First-principles data

compound  space group  case  method  remark  result
cubic ThPb$_3$(111) slab  Pm$\bar{3}$m, #221  -  RPBE  -  ΔE_H (RPBE) 0.20 eV; ΔE_OH* (RPBE) -1.58 eV; RPBE adsorption energy of H relative to that of OH 1.78 eV
rutile-type iridium(IV) oxide(110) slab  -  -  RPBE  -  ΔE_H (RPBE) -1.094 eV
InWO4  P-3m1  (0001) surface  RPBE  relaxed again to a c axis 11% longer than its try's  ΔE_H (RPBE) 0.95 eV
orthorhombic MnNiAs(210) slab  Pnma, #62  -  RPBE  -  ΔE_H (RPBE) -0.42 eV; ΔE_O (RPBE) 0.48 eV; hydrogen adsorption energy minus oxygen adsorption energy calculated with the RPBE functional -0.91 eV